Calculated properties

When orthorhombic SrBeB$_{2}$C (Pnma, No. 62) is calculated with r²SCAN, the ρ is 3.97 g/cm^3, the energy above the convex hull of competing phases is 112 meV atom⁻¹ and the cohesive energy per atom is 5.37 eV/atom.

We ran r2SCAN+rVV10 on monoclinic Ba$_{5}$PbP$_{2}$ (C2/c, No. 15) and found that its ρ is 5.08 g/cm^3, its energy above the convex hull of competing phases is 8 meV atom⁻¹ and its cohesive energy per atom is 3.72 eV/atom.